Computed values

Task: estimate the r2SCAN+rVV10 result for Nb_2 on bare Si(100)-p(2×2) featuring buckled surface dimers, no passivation (lowest-energy 2D structure, lying flat) (remark: may include a change of the surface itself).
Answer: closest Nb···Nb contact within the cluster 2.34 Å, nearest-neighbor distance to a surface Si atom 2.61 Å, cluster charge by Bader (QTAIM) partitioning 1.55 e, μ_spin(cluster), Hirshfeld 0.0 Bohr magnetons and energy to detach the cluster from the support with its shape held frozen (positive if bound) 8.54 eV